First-principles data

Crystal; Symmetry; Case; Theory; Remark; Result
ordered CsBr0.6I0.4; C2/m, #12; neutral v(Br) defect (5-fold site), supercell of 30 atoms; r2SCAN+D3(BJ)-ATM; -; "net spin moment of the cell 1 μB; largest spin moment on one atom 0.030 μB"
stannite-type copper zinc germanium sulfide; -; Co(Ge) defect, substitution level 1/4; r2SCAN meta-GGA; doubtful: the moment doesn't fit the electron count, so bands are partly filled on this k-mesh; "net spin moment of the cell 2.111 μB; largest spin moment on one atom 2.119 μB"
NaGaTe2; I-42d; Si substituting for Ga, 1 in 8; r2SCAN meta-GGA; -; "net spin moment of the cell 0.999 μB; largest spin moment on one atom 0.166 μB"
Mn4SnO8; C2/m, #12; neutral v(Mn) defect (4-fold site), supercell of 26 atoms; r2SCAN meta-GGA; not the ground state; "net spin moment of the cell 25 μB; largest spin moment on one atom 3.717 μB"
Y6NiSb2; P-62m, #189; Ta(Y) defect (11-fold site), substitution level 1/18; HSE03; doubtful; net spin moment of the cell 8.259 μB
Sm2MnNiO6; P21/c, #14; neutral Ni(Mn) defect, supercell of 40 atoms; SCAN+rVV10; -; "net spin moment of the cell 57 μB; largest spin moment on one atom 4.946 μB"
Cs3CdBr5; I4/mcm, #140; neutral v(Cs) defect (10-fold site), supercell of 36 atoms; r2SCAN+D4; -; "net spin moment of the cell 1 μB; largest spin moment on one atom 0.194 μB"
KZnP; P63/mmc, #194; Se(P) defect, substitution level 1/8; r2SCAN+rVV10; doubtful; "net spin moment of the cell 0.444 μB; largest spin moment on one atom 0.026 μB"
In5Ga2P7; R3m, #160; Ru(Ga) defect (site 2 of 2), substitution level 1/6; r2SCAN meta-GGA; -; "net spin moment of the cell 1 μB; largest spin moment on one atom 0.482 μB"
CsGeBiBr6; P312, #149; Te(Br) defect, substitution level 1/18; DFT (PBEsol); -; "net spin moment of the cell 1 μB; largest spin moment on one atom 0.403 μB"
Na2ZnGe2S6; Cc, #9; Hg(Na) defect (6-fold site), substitution level 1/8; BEEF-vdW; -; "net spin moment of the cell 0.998 μB; largest spin moment on one atom 0.310 μB"
Li3H3N2; Pm, #6; neutral N(i) defect, supercell of 32 atoms; PBEsol+SOC; -; "net spin moment of the cell 1 μB; largest spin moment on one atom 0.344 μB; largest orbital moment on one atom, in size 0.000 μB"